{"formula": "diffusion of the pair of substitutional Si and a vacancy on Hf sites in bulk monoclinic HfO2", "case": "q = -4", "xc": "r2SCAN", "remark": "this method missed its lab check; no finite-size charge correction", "diffusion barrier [eV]": 4.22}
{"formula": "single-silanol-terminated (101) surface of α-cristobalite SiO2 with a hydroxyl density of 4.9 nm⁻²", "case": "etch step (*NH)2(*O)SiF + HF(g) + NH3(g) → (*NH)2SiF2 + *OH + NH3(g) (HF breaking the Si-O back bond, with NH3 as the proton's relay; NH in place of two of the site's O neighbours), 1.63 nm² supercell", "xc": "HSE06-D3(BJ)//r²SCAN+rVV10", "calculated Eg of the thin slab before reaction, surface states included [eV]": 6.76, "highest occupied orbital energy of the initial slab on the absolute vacuum scale [eV]": -8.11, "E_LUMO − E_vac of the slab before reaction [eV]": -1.35, "calculated thin-slab band gap including surface states after the reaction step and removal of any gaseous product [eV]": 6.66, "E_HOMO of the reacted slab (E_vac = 0, any gas product removed) [eV]": -7.94, "E_LUMO of the reacted slab (E_vac = 0, any gas product removed) [eV]": -1.27}